Computed values

At the r2SCAN+rVV10 level, C5H4CoNO3P in P2_1/c, no. 14 shows a mean atomic spin moment of cobalt including its induced spin density of 3 μB.
At the r2SCAN shifted to the HSE06 gap level, Cs$_3$O$_8$P$_2$Tm in P-3m1, no. 164 (remark: 4f levels left out) shows a threshold energy for direct absorption of 1 per micrometer of 7.26 eV, a calculated absorption threshold measured from the band-gap energy of 0.57 eV, a threshold energy for direct absorption of 10 per micrometer of 7.60 eV, a linear absorption coefficient (direct transitions, 589 nm) of 0.00 per μm and an ideal PCE at 0.5 μm absorber thickness (direct transitions only) of 0.0 %.
At the r2SCAN+U level, copper uranium oxide (CuU$_3$O$_{10}$) in P-1, no. 2 shows an average QTAIM atomic volume of Cu of 9.6 Å^3, an average QTAIM atomic volume of U of 14.6 Å^3 and an average QTAIM atomic volume of O of 15.3 Å^3.
According to DFT-r2SCAN, intermetallic PdAg$_9$Au$_2$ in P4/mmm, no. 123 (remark: metallic, and in good metals electrons carry most of the heat) has a bulk/shear modulus ratio of 3.42, a longitudinal sound velocity v$_L$ of 3.69 km/s, a transverse sound velocity of 1.69 km/s, an average sound velocity of 1.91 km/s, a T$_D$ of 221 K and a glass limit of κ$_{lat}$ of 0.59 W/(m·K).
At the r2SCAN+rVV10 shifted to the HSE06 gap level, lanthanum selenide (La$_2$Se$_3$) in R-3c, no. 167 shows a threshold energy for direct absorption of 1 per micrometer of 3.22 eV, a calculated absorption threshold measured from the band-gap energy of 0.11 eV, a threshold energy for direct absorption of 10 per micrometer of 3.34 eV, a linear absorption coefficient (direct transitions, 589 nm) of 0.00 per μm and an ideal PCE at 0.5 μm absorber thickness (direct transitions only) of 2.6 %.
According to DFT-r2SCAN, sodium thallium cadmium oxide (NaTlCd$_2$O$_4$) in I4/mmm, no. 139 has an average volume per atom of 13.1 Å³ per atom.
According to r2SCAN+rVV10, C$_{13}$H$_8$ClCuN$_5$O in P2$_1$/m, no. 11 has an elastic tensor component C$_{44}$ of 15.7 GPa, an elastic tensor component C$_{55}$ of 8.9 GPa, an elastic tensor component C$_{66}$ of 8.1 GPa, an elastic tensor component C$_{15}$ of -0.1 GPa, an elastic tensor component C$_{25}$ of -8.2 GPa and an elastic tensor component C$_{35}$ of -4.6 GPa.
According to DFT-r2SCAN, Nb5Mo4Ir in P4/mmm has an E$_f$ of -0.21 eV/atom.
At the r2SCAN+U level, barium chromium oxide (Ba$_3$Cr$_2$O$_7$) in P-1, no. 2 shows an elastic tensor component C$_{24}$ of 3.5 GPa, an elastic tensor component C$_{25}$ of -0.1 GPa, an elastic tensor component C$_{26}$ of 5.1 GPa, an elastic tensor component C$_{34}$ of -1.9 GPa, an elastic tensor component C$_{35}$ of 0.4 GPa and an elastic tensor component C$_{36}$ of 0.5 GPa.
At the r2SCAN+rVV10 level, Ba2CdZnSb2F2 in P-4m2 shows a N(E$_F$) with SOC of 0.013 per eV per atom.
According to DFT-r2SCAN, Ca2Pt3GaAl4 in P-4m2 has a shortest Pt–Al distance of 2.49 Å, a shortest Ga–Al distance of 2.56 Å and a shortest Ca–Al distance of 3.20 Å.
According to r2SCAN+U, Sr4CrNb3O12 in Im-3m has a reflectivity (450 nm) of 14 %, a reflectivity (550 nm) of 9 %, a reflectivity (633 nm) of 5 % and a reflectivity (650 nm) of 4 %.